formula  space group  system  method  remark  result
baddeleyite-type HfO2  -  complex formed by the hydrogen interstitial and an oxygen interstitial, charge -1, atom: O with 1 H at 0.97 Å, 3 Hf at 2.17 to 2.37 Å and 6 O at 2.29 to 2.61 Å, part of the defect  HSE06 ΔSCF on r2SCAN geometries  such values missed their lab check  O 1s XPS chemical shift vs. the mean of all oxygen sites in the defect-free crystal 0.71 eV
O-enriched TiN(001)/monoclinic HfO2(010)/TiN(001) heterostructure (O excess of 7.5 nm⁻²)  -  O atom (bonded to 1 Ti at 1.96 Å and 2 Hf at 2.14 to 2.17 Å; 2.8 Å from the defect's centre; 1.9 Å into the monoclinic HfO2(010) from the electrode's outer plane) at an N vacancy (in the electrode's outer plane) in a stack  r2SCAN ΔSCF  atoms' shifts narrowly missed their lab check; one small model of the interface; includes a wider rearrangement of the stack; atoms move off their sites; the shift's zero is unsure by a few tenths of an eV  O 1s core-level shift relative to the mean binding energy 3 to 5.5 Å from the metal in defect-free monoclinic HfO2(010) -0.03 eV
bare NiAl(110)  -  O atom (bonded to C and Al, and to Al of the surface) of intact adsorbed AlMe2(OiPr), coverage 1.08 per nm²  RPBE ΔSCF on r2SCAN+rVV10 geometries  not checked against measurements  core-level O 1s binding-energy shift (relative to O bonded to C and Al in gaseous AlMe2(OiPr), after adding the adsorbate-free surface's work function) -0.57 eV
bare amorphous InGaZnO4  -  O atom (bonded to C, and to Zn of the surface) of intact adsorbed dicobalt hexacarbonyl tert-butylacetylene, coverage 0.86 per nm²  r2SCAN ΔSCF on r2SCAN+rVV10 geometries  not checked against measurements; one small patch, and a learned potential made the glass  core-level O 1s binding-energy shift (relative to O bonded to C in gaseous CCTBA) 0.09 eV; initial-state part of the O 1s shift (relative to O bonded to C in gaseous CCTBA) 1.22 eV; final-state (screening) part of the O 1s shift (relative to O bonded to C in gaseous CCTBA) -1.13 eV
amorphous SiO2 capped with amorphous HfO2  -  O atom (bonded to 1 Si at 1.64 Å and 2 Hf at 2.19 to 2.22 Å; 4.5 Å from the defect's centre; 0.9 Å into the amorphous HfO2 from the interface) at an O vacancy (charge 0; 3.1 Å into the amorphous SiO2 from the interface) in a stack  HSE06 ΔSCF  atoms' shifts narrowly missed their lab check; one small model of the interface  O 1s CLS vs. the same atom with the defect absent -0.04 eV
amorphous In-Ga-Zn-O (In:Ga:Zn = 3:1:2)  -  O atom (neighbours In at 2.12 Å (which has 5 O), Zn at 2.15 Å (4 O), In at 2.17 Å (6 O), In at 2.29 Å (6 O)), defect-free, quenched sample 6  HSE06 ΔSCF on r2SCAN geometries  not checked against measurements; a learned potential made the glass  ΔBE(O 1s) relative to the O mean in the defect-free film -0.07 eV
amorphous oxide of In and Zn in the atomic ratio 1:3  -  O atom (of a hydroxyl; neighbours Zn at 1.94 Å (which has 4 O), Zn at 2.07 Å (4 O), In at 2.38 Å (6 O); H at 0.973 Å; 0.97 Å from the defect) at interstitial H (charge -1; as a hydroxyl; nearest metals In at 2.4 Å, Zn at 2.5 Å, Zn at 2.6 Å, Zn at 2.8 Å and Zn at 2.9 Å)  LAK ΔSCF on r2SCAN geometries  a learned potential made the glass; it may ionize in a larger cell; metals trap two of the electrons, and in HSE06 such forms are almost never as stable as charge +1; includes a lasting rearrangement of the glass; without the cell's charged background, about 0.2 eV higher per unit of positive charge  ΔBE(O 1s) relative to the O mean in the defect-free film 1.40 eV
amorphous InGaZnO4 capped with amorphous Al2O3  -  O atom (bonded to 1 H at 0.97 Å, 1 Al at 1.94 Å and 1 Ga at 1.95 Å; bonded to the added H; 0.8 Å into the amorphous InGaZnO4 from the interface) at a Ga vacancy with added 2 H (charge +1; 2.0 Å into the amorphous InGaZnO4 from the interface) in a stack  r2SCAN ΔSCF on HSE06 geometries  atoms' shifts narrowly missed their lab check; one small model of the interface; includes a wider rearrangement of the stack; a lower structure may be missing  O 1s CLS vs. the same atom with the defect absent 1.68 eV
Ru(0001) (clean surface)  -  O atom (in MoO2; bonded to Mo) of the adsorbed product of the step MoO2Cl* → MoO2* + Cl* (earlier: MoO2Cl2 dissociates at its bond to Cl), coverage 0.99 per nm²  r2SCAN ΔSCF on r2SCAN+rVV10 geometries  not checked against measurements; the product may have lower forms  O 1s binding energy plus the adsorbate-free surface's work function minus the 1s binding energy of O bonded to Mo in gaseous MoO2Cl2 -4.47 eV; initial-state part of BE(O 1s) + Φ(adsorbate-free surface) − BE(1s of Mo-bonded O in MoO2Cl2 gas) -1.63 eV; final-state contribution to the O 1s core-level shift relative to O bonded to Mo in gas-phase MoO2Cl2, with the work function of the adsorbate-free surface added -2.84 eV
amorphous In-Ga-Zn-O (In:Ga:Zn = 2:1:2)  -  O atom (of a hydroxyl; neighbours In at 2.08 Å (which has 4 O), In at 2.15 Å (6 O); H at 0.985 Å; 0.98 Å from the defect) at interstitial H (charge +1; as a hydroxyl; nearest metals Ga at 2.4 Å, In at 2.4 Å, In at 2.7 Å, Zn at 2.8 Å and Zn at 3.0 Å)  r2SCAN ΔSCF  a learned potential made the glass; without the cell's charged background, about 0.2 eV higher per unit of positive charge  ΔBE(O 1s) relative to the O mean in the defect-free film 1.09 eV
amorphous SiO2 capped with amorphous Al2O3  -  O atom (bonded to 1 Si at 1.61 Å and 1 Al at 1.74 Å with an angle of 132°; 5.3 Å from the defect's centre; 0.5 Å into the amorphous Al2O3 from the interface) at an O vacancy (charge 0; 0.6 Å into the amorphous Al2O3 from the interface) in a stack  PBEsol ΔSCF on HSE06 geometries  atoms' shifts narrowly missed their lab check; one small model of the interface  O 1s binding energy shift relative to the average inside the defect-free amorphous Al2O3 -0.07 eV; O 1s ΔBE (initial-state part, ref. mean BE inside a-Al2O3 without the defect) -0.19 eV; O 1s final-state shift, referenced to the mean peak position in the interior of the pristine amorphous Al2O3 0.12 eV
HfO4Zr  Pc  complex formed by an aluminum atom occupying a hafnium lattice site and a carbon atom occupying an oxygen lattice site, polar orthorhombic phase, Hf and Zr in alternate (001) planes, charge +3, on the O site with 2 Hf at 2.04 to 2.13 Å and 1 Zr at 2.17 Å, atom: O with 1 C at 1.29 Å, 1 Hf at 2.16 Å and 1 Zr at 2.51 Å, 1.3 Å from the defect  PBEsol ΔSCF on r2SCAN geometries  such values missed their lab check  O 1s core-level shift relative to the same site in the perfect crystal 3.07 eV; O 1s XPS chemical shift vs. the mean of all oxygen sites in the defect-free crystal 2.84 eV
amorphous oxide of In and Ga in the atomic ratio 1:1  -  O atom (neighbours Ga at 1.90 Å (which has 5 O), In at 2.10 Å (6 O), In at 2.13 Å (5 O), Ga at 2.24 Å (5 O); 3.43 Å from the defect) at an O vacancy holding one H (charge +1; as H on metal; the missing O was bonded to 1 In and 2 Ga; nearest metals Ga at 1.8 Å, In at 2.0 Å, Ga at 2.7 Å, Ga at 3.0 Å and In at 3.2 Å)  r2SCAN ΔSCF  not checked against measurements; a learned potential made the glass; without the cell's charged background, about 0.2 eV higher per unit of positive charge  ΔBE(O 1s) relative to the O mean in the defect-free film -0.06 eV
ZrSiO4  I41/amd  vacancy of Zr, charge -2, atom: O with 1 O at 1.49 Å and 1 Si at 1.70 Å, 1.9 Å from the defect  HSE06 ΔSCF on r2SCAN geometries  such values missed their lab check  ΔBE(O 1s) vs. defect-free bulk 1.74 eV
GeO2 on Ge(001) (model 2)  -  O atom (bonded to 2 Ge at 1.75 Å with an angle of 132°; 3.6 Å from the defect's centre; 1.0 Å into the Ge from the interface) at a Ge dangling bond (backed by two O and one Ge) (charge -1; 1.5 Å into the amorphous GeO2 from the interface) in a stack  r2SCAN ΔSCF on HSE06 geometries  atoms' shifts narrowly missed their lab check; one small model of the interface; includes this model's interface dipole  O 1s binding energy shift relative to the average inside the defect-free amorphous GeO2 -1.51 eV
ZrO2 on SiO2/Si(001)  -  O atom (bonded to 1 Si at 1.60 Å and 2 Zr at 2.09 to 2.25 Å; 0.2 Å into the amorphous ZrO2 from the SiO2/ZrO2 interface nearest the channel's lower face) in a stack  r2SCAN ΔSCF on HSE06 geometries  atoms' shifts narrowly missed their lab check; one small model of the interface; includes this model's interface dipole  O 1s binding energy shift with respect to the average peak position within the amorphous SiO2 on the upper surface of the channel -0.70 eV